| Formula | Case | Method | Remark | gas-phase electronic term ΔE‡_gas of the Gibbs energy of activation at 25 °C [kJ/mol] | Implicit solvation term in ΔG‡ (25 °C) [kJ/mol] | ZPE contribution to ΔG‡ at 25 °C [kJ/mol] | Thermal enthalpy term ΔH‡_therm of the Gibbs energy of activation at 25 °C [kJ/mol] | −TΔ‡S (25 °C) [kJ/mol] |
|---|---|---|---|---|---|---|---|---|
| Zn-Se bond breaking by OH⁻(aq) in ZnSe modeled as a Zn(OH)(H2O)2-SeH cluster | microsolvated by 3 additional H2O, c(etchant) = 1 mol/L, bond hydrolysis | ωB97M-V/SMD//B3LYP-D4 | this method missed its lab check; the metal has fewer neighbors than in many solids, so may react far more easily than its film; the metal may hold too few waters; ωB97M-V's barriers on metals are below measured ones | 60.6 | -15.3 | -2.8 | 0.2 | -1.7 |
| HF2⁻-induced splitting of the Sc–O bond in a water-solvated scandium silicate cluster (Sc(OH)2(H2O)-OSi(OH)3) | 3 extra explicit H2O, [etchant] = 1 M, incoming ligand coordinates to the metal first | ωB97M-V/SMD//B3LYP-D4 | this method missed its lab check; the metal has fewer neighbors than in many solids, so may react far more easily than its film; the metal may hold too few waters; ωB97M-V's barriers on metals are below measured ones; forms with a further bridge, which can be much lower, were left out | 25.8 | 20.1 | -3.5 | -3.7 | 7.3 |
| Si-O bond breaking by HF2⁻(aq) in SiO2 modeled as a SiF3-OSiH3 cluster | plus 3 explicit H2O, etchant conc. 1 M, proceeding associatively | ωB97M-V/SMD//B3LYP-D4 | this method missed its lab check | 4.0 | 27.1 | -2.4 | 1.1 | -3.9 |
| the aqueous cleavage of the Si-O bond of SiF3-OSi(OH)3 (a cluster model of SiO2) by H2O2 (keeping its O-O bond) | 3 further explicit waters, etchant at 1 mol/L, associative path | ωB97M-V/SMD//B3LYP-D4 | this method missed its lab check | -12.4 | -1.8 | 6.1 | -7.3 | 71.5 |
| the aqueous cleavage of the Zr-O bond of Zr(OH)3-OZr(OH)3 (a cluster model of ZrO2) by water | 1 further explicit water, in pure water, hydrolysis | ωB97M-V/SMD//B3LYP-D4 | this method missed its lab check; the metal has fewer neighbors than in many solids, so may react far more easily than its film; the metal may hold too few waters; ωB97M-V's barriers on metals are below measured ones; forms with a further bridge, which can be much lower, were left out | 25.9 | 30.2 | -6.1 | -1.4 | 1.6 |
| H3PO4-facilitated water attack on cluster-modeled SiGe (SiH2(GeH3)-OH) with Si-O bond rupture in an aqueous medium | plus 3 explicit H2O, etchant conc. 1 M, proceeding associatively | ωB97M-V/SMD//B3LYP-D4 | this method missed its lab check | 1.2 | -8.3 | 13.4 | 0.4 | 52.3 |
| Ge-Ge bond oxidation by aqueous H2O2 in wet etching of germanium (modeled as a Ge(GeH3)(OH)F-GeH3 cluster) | stepwise oxidative pathway, 1 M etchant, 3 added explicit waters | ωB97M-V/SMD//B3LYP-D4 | this method missed its lab check; ωB97M-V's barriers for Ge and SiGe are far above those from measured etch rates | -11.2 | 69.7 | 3.0 | -2.6 | 60.2 |
| aqueous oxidation of the Si-As bond of SiH2(OH)-AsH2 (a cluster model of arsenic-doped silicon) by H2SO5 | 1 mol dm⁻³ preassociated etchant, 3 further water molecules treated explicitly, oxidation in more than one elementary step | ωB97M-V/SMD//B3LYP-D4 | this method missed its lab check; B3LYP-D4 and ωB97M-V disagree, so the saddle may be misplaced | -13.2 | 52.3 | 0.0 | 1.3 | 48.9 |
| the aqueous cleavage of the Si-N bond of Si(NHSiH3)(OH)2-NHSiH3 (a cluster model of silicon nitride) by HF with HCl | 3 further explicit waters, etchant at 1 mol/L, its parts already together, associative path | ωB97M-V/SMD//B3LYP-D4 | this method missed its lab check; ωB97M-V's Si-N barriers are far below those from measured etch rates | 45.3 | -23.0 | -2.6 | -2.0 | 5.2 |
| the aqueous cleavage of the Sc-O bond of ScF2(H2O)-OSc(OH)2(H2O) (a cluster model of Sc2O3) by water | 3 further explicit waters, in pure water, hydrolysis | ωB97M-V/SMD//B3LYP-D4 | this method missed its lab check; the metal has fewer neighbors than in many solids, so may react far more easily than its film; the metal may hold too few waters; ωB97M-V's barriers on metals are below measured ones; forms with a further bridge, which can be much lower, were left out | 50.4 | -6.4 | 1.2 | -5.0 | 10.4 |
| hydrolytic cleavage of the tantalum–oxygen bond of the Ta2O5 model compound TaO(OH)2-OTaO(OH)2 by H2O in an aqueous medium | microsolvated by 2 additional waters, hydrolysis in pure water | ωB97M-V/SMD//B3LYP-D4 | this method missed its lab check; rough, as its top isn't a saddle; the metal has fewer neighbors than in many solids, so may react far more easily than its film; the metal may hold too few waters; ωB97M-V's barriers on metals are below measured ones; forms with a further bridge, which can be much lower, were left out | 64.0 | -9.4 | 0.8 | -0.5 | -1.1 |
| Ga–N bond breaking in Ga(OH)F(H2O)-NHGa(OH)2(H2O) (GaN model cluster) by H2O2(aq) with its O–O bond retained | 3 extra explicit H2O, [etchant] = 1 M, incoming ligand coordinates to the metal first | ωB97M-V/SMD//B3LYP-D4 | this method missed its lab check; the metal has fewer neighbors than in many solids, so may react far more easily than its film; the metal may hold too few waters; ωB97M-V's barriers on metals are below measured ones; forms with a further bridge, which can be much lower, were left out | 104.1 | -36.4 | -2.7 | -1.0 | 3.3 |
| aqueous cleavage of the Si-Si bond of SiF-Si at a corner of a ten-atom silicon cage capped with H, as on a (111) face (a cluster model of silicon), by HF2⁻ with NH4⁺ | reactants plus 3 explicit H2O, preformed etchant complex conc. 1 M, associative mechanism | ωB97M-V/SMD//B3LYP-D4 | this method missed its lab check | 48.4 | -6.5 | -11.4 | 0.9 | 53.5 |
| the aqueous cleavage of the Si-H bond of SiH2(GeH3)-H (a cluster model of SiGe) by NH2O⁻ | 3 further explicit waters, etchant at 1 mol/L, associative path | ωB97M-V/SMD//B3LYP-D4 | this method missed its lab check | -4.2 | 26.5 | -1.2 | -0.3 | 50.1 |
| Si–N scission by H2O (aq, H3PO4-assisted) at corner SiH-NH of cage Si4(NH)6 (Si3N4 cluster model, H at other corners) | plus 3 explicit H2O, etchant conc. 1 M, proceeding associatively | ωB97M-V/SMD//B3LYP-D4 | this method missed its lab check; rough, as its top isn't a saddle; ωB97M-V's Si-N barriers are far below those from measured etch rates | 39.5 | -33.5 | 2.2 | -3.8 | 8.1 |
| Si-O bond breaking by HF2⁻(aq) in SiGe modeled as a SiH(GeH3)2-OH cluster | plus 3 explicit H2O, etchant conc. 1 M, proceeding associatively | ωB97M-V/SMD//B3LYP-D4 | this method missed its lab check | -109.9 | 94.4 | 11.6 | -1.6 | 57.7 |